r2SCAN predicts that Sr₂(SeO₄)F₂ in No. 15 (300 K) has a frequency below which heat is carried (50%) of 59 cm-1 and a frequency below which heat is carried (90%) of 224 cm-1.
HSE06 + SOC gives Ag₂MgSnS₄ in No. 111 a undoped Seebeck coefficient (900 K) of -641 μV/K.
r2SCAN predicts that Ge₃O₄ in No. 55 has a rms displacement along one axis at 298 K (Ge) of 0.081 Å and a rms displacement along one axis at 298 K (O) of 0.086 Å.
r2SCAN+rVV10 predicts that Cs₂Y₂PaSe₆ in No. 12 (600 K) has a frequency below which heat is carried in 100 nm grains (50%) of 39 cm-1 and a frequency below which heat is carried in 100 nm grains (90%) of 158 cm-1.
HSE06 + SOC predicts that MgSb2Te4 in R-3m has a undoped Seebeck coefficient with scattering by density of states (300 K) of -529 μV/K, a undoped Seebeck coefficient with scattering by density of states (600 K) of -263 μV/K and a undoped Seebeck coefficient with scattering by density of states (900 K) of -152 μV/K.
HSE06 + SOC predicts that free holes in AgCdAlTe₃ in No. 8 has a highest power factor over relaxation time (300 K) of 8.6 ×10¹⁰ W/(m K² s), a highest power factor over relaxation time (600 K) of 19 ×10¹⁰ W/(m K² s) and a highest power factor over relaxation time (900 K) of 29 ×10¹⁰ W/(m K² s).
r2SCAN predicts that Ba2PaO4 in Pbam has a rms displacement at 298 K (O, a) of 0.095 Å, a rms displacement at 298 K (O, b) of 0.102 Å and a rms displacement at 298 K (O, c) of 0.094 Å.
HSE06 + SOC predicts that electrons as charge carriers in Bi₃(TeO₆)(BO₃) in No. 173 has a Seebeck coefficient at 600 K (doping 1e+18 per cm³) of -593 μV/K, a Seebeck coefficient at 600 K (doping 1e+19 per cm³) of -395 μV/K, a Seebeck coefficient at 600 K (doping 1e+20 per cm³) of -204 μV/K and a Seebeck coefficient at 600 K (doping 1e+21 per cm³) of -49 μV/K.
r2SCAN+rVV10 and r2SCAN predicts that SiSeS in No. 46 has a strongest infrared line of 451 cm-1, a strongest infrared line's intensity of 629 km/mol, a total infrared intensity of 1044 km/mol and a highest polar longitudinal frequency of 592 cm-1.
r2SCAN gives CaGaB₃O₇ in No. 67 (600 K) a lattice thermal conductivity (a) of 4.5 W/(m K), a lattice thermal conductivity (b) of 5.5 W/(m K) and a lattice thermal conductivity (c) of 3.6 W/(m K).
r2SCAN + SOC gives electrons as charge carriers in YBi₂O₄Br in No. 123 a Seebeck coefficient at 600 K (doping 1e+18 per cm³) of -436 μV/K, a Seebeck coefficient at 600 K (doping 1e+19 per cm³) of -243 μV/K and a Seebeck coefficient at 600 K (doping 1e+20 per cm³) of -89 μV/K.
r2SCAN predicts that Na₈Cu₅O₁₀ in No. 8 (remark: without LO-TO splitting) has a top optical phonon of 645 cm⁻¹.
r2SCAN predicts that LaBiO₂Se in No. 11 has a highest polar longitudinal frequency of 512 cm-1.
r2SCAN predicts that Ba₂Zr₃O₈ in No. 12 (remark: without LO-TO splitting) has a top optical phonon of 649 cm⁻¹.
r2SCAN predicts that orthorhombic perovskite neodymium gallate (600 K) has a lattice thermal conductivity within one 100 nm grain (a) of 2.5 W/(m K), a lattice thermal conductivity within one 100 nm grain (b) of 2.9 W/(m K) and a lattice thermal conductivity within one 100 nm grain (c) of 2.8 W/(m K).
r2SCAN and PBEsol+U gives SrGaIrO₅ in No. 15 a static permittivity of 22.2.